Simulation summary

β-gallium selenide (space group P6<sub>3</sub>/mmc), 2D slab, 1L by PBE+D4 -> conduction band minimum below the vacuum level 3.78 eV; vs lab value: GaSe (phase not stated): electron affinity = 3.35 eV
LiAlS<sub>2</sub> (lithium aluminum disulfide) (space group P3m1), (11-20) facet, t<sub>film</sub> = 11.3 Å by PBEsol -> conduction band minimum below the vacuum level 3.70 eV
SnTe (tin telluride) (space group R-3m), 2D slab, thickness of 3 layers by r2SCAN -> conduction band minimum below the vacuum level 4.09 eV; vs lab value: SnTe (cubic, Fm-3m): electron affinity = 4.5 eV (298 K)
wurtzite SiGe (space group P6<sub>3</sub>mc), (11-20) facet, 3.9 Å slab, dangling bonds saturated with H by HSE06@PBE -> conduction band minimum below the vacuum level 2.26 eV
MoReS<sub>2</sub>Te<sub>2</sub> (space group Imm2), (110) facet, t<sub>film</sub> = 10.2 Å by PBE -> conduction band minimum below the vacuum level 4.41 eV
In<sub>2</sub>AlP<sub>2</sub>As (space group Cm), (010) facet, t<sub>film</sub> = 8.2 Å by r2SCAN -> conduction band minimum below the vacuum level 3.81 eV
bismuth-I, (11-20) facet, t<sub>film</sub> = 6.9 Å by LDA -> conduction band minimum below the vacuum level 4.57 eV
c-silicon, (111) facet, 15.7 Å slab, dangling bonds saturated with H by rSCAN -> conduction band minimum below the vacuum level 3.81 eV